Calculated properties

We ran DFT (r2SCAN) on PmPd$_7$As$_2$ in #225 and found that its calculated density is 10.36 g/cm3, its E$_{hull}$ (compound itself excluded from the hull) is 59 meV atom⁻¹ and its DOS at E$_F$ is 0.38 per eV per atom.
When Cs$_3$NaRe$_2$N$_6$ in #9 is calculated with DFT (r2SCAN), the formation energy is -0.43 eV per atom.
We ran DFT (r2SCAN) on the (211) HfZrAu$_4$ surface in #123 and found that its surface formation energy is 1.56 J m-2.
We ran phonons at Γ and the response to a field (r²SCAN+rVV10) on Ca6PbN2Se in Fm-3m (temperature: 600, bands: hse06, carriers: holes, doping: 19) and found that its static dielectric constant used in AMSET is 37.0 and its effective polar phonon frequency in energy units is 26 meV.
When the (11-20) Cu$_3$WSbTe$_3$ surface in #160 is calculated with DFT (r2SCAN), the surface formation energy is 0.56 J m-2.
We ran DFT (r2SCAN) on YZnGe in #194 and found that its volume per atom is 20.1 Å^3/atom.
When LaBiHf2O7 in P3121 is calculated with DFT (r2SCAN), the formation energy is -3.25 eV per atom.
Measurements on KSmO2 (α-NaFeO2 type, R-3m) find a density of 5.45 g/cm³ (X-ray density). When KSmO2 in P63/mmc is calculated with r²SCAN+rVV10, the calculated density is 5.46 g/cm3 and the E$_{hull}$ (compound itself excluded from the hull) is 5 meV atom⁻¹.
We ran DFT (r2SCAN) on Zr4Nb3Pb in Im-3m and found that its formation energy is 0.04 eV per atom.
When Ti$_2$Co$_2$SnTe in #122 is calculated with r²SCAN+rVV10, the net magnetization is 0.00 μB/atom.
We ran hybrid DFT (HSE06) on K$_2$ZrO$_3$ in #36 and found that its frequency of the most intense IR-active phonon with the HSE06 hybrid functional is 363 cm^-1, its IR intensity of the strongest mode (HSE06) is 1362 km/mol per formula unit, its ΣI_IR/V (all modes, HSE06) is 30.89 km/mol per Å³, its HSE06 intensity of the strongest IR band as a share of the total IR intensity is 41 % and its HSE06 maximum zone-center phonon frequency without the non-analytical term correction is 740 cm^-1.
We ran r²SCAN+rVV10 on Li$_2$Sr$_4$Ca$_7$Si$_4$S$_{14}$ in #164 and found that its net magnetization is 0.00 μB/atom.
We ran HSEsol on LiCuGe$_2$Te$_3$ in #8 and found that its calculated VBM–CBM gap is 1.20 eV.
We ran DFT (r2SCAN) on GdScN$_2$ in #166 and found that its calculated density is 7.16 g/cm3, its E$_{hull}$ (compound itself excluded from the hull) is 81 meV atom⁻¹ and its crystal binding energy relative to isolated atoms is 6.30 eV per atom.
When In$_2$GaO$_4$ in #227 is calculated with r²SCAN+rVV10, the compression modulus is 163 GPa.
We ran r²SCAN+rVV10 on the (0001) AlHfTe$_3$ surface in #148 and found that its surface formation energy is 0.16 J m-2.
When BeZnSn$_2$As$_4$ in #82 is calculated with DFT (r2SCAN), the calculated density is 5.35 g/cm3, the E$_{hull}$ (compound itself excluded from the hull) is 5 meV atom⁻¹ and the crystal binding energy relative to isolated atoms is 3.16 eV per atom.
When PtAlGe in #216 is calculated with DFT (PBEsol), the shear modulus of elasticity is 31 GPa and the modulus of elasticity is 87 GPa.
When Rb7Na3Er4(IO3)F21 in R3m is calculated with r²SCAN+rVV10, the formation energy is -3.39 eV per atom.
We ran hybrid DFT (HSE06) on Ag$_2$ScIrO$_4$ in #162 and found that its formation energy is -1.41 eV per atom.
We ran r²SCAN, for the best-conducting or the mean polarisation on Zn$_3$Ta$_2$Se$_3$ in #26 (wavelength: 555, thickness: 200) (remark: above a zero of ε1 at 1.02 eV that is too damped to count) and found that its energy ħω_pl of the lowest plasma resonance (highest-conductivity or mean polarisation) is 17.83 eV.
When Mg$_2$Si$_5$O$_{12}$ in #23 is calculated with hybrid DFT (HSE06), the calculated VBM–CBM gap is 6.80 eV.
When SrCu$_4$As$_3$ in #123 is calculated with DFT (r2SCAN), the shear modulus of elasticity is 22 GPa and the modulus of elasticity is 61 GPa.
Experimentally, Ti2O3 (corundum, R-3c) has a static permittivity of 45 (approximate). When Ti$_2$O$_3$ in #61 is calculated with r²SCAN+U, with HSE06's ε∞, the static dielectric constant κ is 19.0.
When NaCa$_2$C$_6$S$_2$ in #160 is calculated with DFT (r2SCAN), the volume per atom is 16.4 Å^3/atom.
We ran DFT (r2SCAN) on Sc$_3$O$_4$F in #63 and found that its r2SCAN electronic dielectric constant is 3.55.
When Na$_4$HgP$_2$ in #166 is calculated with G0W0 with spin-orbit coupling, the calculated VBM–CBM gap is 2.03 eV.
When Sb(BO3)(TeO3) in P-1 is calculated with the static χ⁽²⁾, static, by perturbation theory, the maximum static SHG coefficient for parallel polarizations is 0.00 pm/V and the static Kurtz–Perry effective NLO coefficient d$_{KP}$ is 0.00 pm/V.
When Cs$_2$I$_4$O$_{11}$ in #4 is calculated with hybrid DFT (HSE06), the calculated minimum direct band gap is 4.52 eV, the calculated E$_g$^SOC is 4.41 eV, the calculated density is 4.63 g/cm3 and the E$_{hull}$ (compound itself excluded from the hull) is 8 meV atom⁻¹.
When NaCaTiTaO$_6$ in #2 is calculated with DFT (r2SCAN), the calculated density is 5.64 g/cm3 and the crystal binding energy relative to isolated atoms is 6.45 eV per atom.
When LiNbWO$_6$ in #1 is calculated with r²SCANh, the static dielectric constant κ is 15.8.
We ran DFT (r2SCAN) on ScCuSn in #216 and found that its calculated density is 6.34 g/cm3, its E$_{hull}$ (compound itself excluded from the hull) is -134 meV atom⁻¹, its crystal binding energy relative to isolated atoms is 4.33 eV per atom and its DOS at E$_F$ is 0.14 per eV per atom.